CuSn2GaO4 [C2/m], +3% uniaxial strain along [001], other dimensions held / DFT-PBEsol / lowest zone-centre optic mode frequency (negative when imaginary) 66.98 cm⁻¹
CaAuZn2Sn [I4mm], on the lattice of CaAuZn2Ge / hybrid DFT (HSE06) / calculated energy gap 0.00 eV
Sn4HfS4Se6 [P3m1], on the lattice of Sn4GeS4Se6 / r²SCAN+D3(BJ) / lowest zone-centre optic mode frequency (negative when imaginary) 13.56 cm⁻¹
YTlSSe [P-6m2], -2.4% uniaxial strain along [0001] / DFT-PBEsol / static εr 20.6